DFT results

1. SrPd3O4 [Pm-3n]: r²SCAN density 7.83 g/cm³, energy above competing phases -87 meV/atom, cohesive energy 4.49 eV/atom, states at Fermi level 0.14 per eV per atom
2. VOF (vanadium(III) oxyfluoride) [P21/c]: r²SCAN+rVV10 (remark: the magnetic order is undecided) magnetic moment 0.67 μB per atom
3. Be2B2O5 [P21], start: r²SCAN: GW (G₀W₀@r²SCAN) theoretical band gap 11.58 eV
4. ThCo [Cmcm]: r²SCAN density 11.83 g/cm³, energy above competing phases -56 meV/atom, cohesive energy 5.50 eV/atom, states at Fermi level 0.65 per eV per atom
5. ordered Rb0.5Li0.5BeCl3 [C2/c]: PBE density 1.92 g/cm³, energy above competing phases 20 meV/atom, cohesive energy 3.51 eV/atom
6. KRu2Ge2 [I4/mmm]: r²SCAN volume 20.2 Å³ per atom
7. (NH4)2B4O7 [Fdd2]: r²SCAN+rVV10 magnetic moment 0.00 μB per atom
8. NaRh2H7 [Cmmm]: the learned potential PET-MAD, at its own relaxed structure and not DFT's volume, as a learned potential alone relaxes it 7.91 Å³ per atom, formation energy, as a learned potential alone relaxes it -0.101 eV per atom, energy above rivals, as a learned potential alone relaxes it 58 meV per atom
9. NiMnFe2O6 [R3]: PBE largest atomic moment 3.46 μB, magnetisation 0.59 T, lead of parallel spins over the best other order -106 meV per magnetic atom
10. Na4LaPtSi3 [Pmmn]: r²SCAN theoretical band gap 0.00 eV
11. PrB3 [P2/m], spin-restricted: PBE density 5.48 g/cm³, states at Fermi level 0.33 per eV per atom
12. Li6YSb3 [R-3m]: HSE06 theoretical band gap 0.46 eV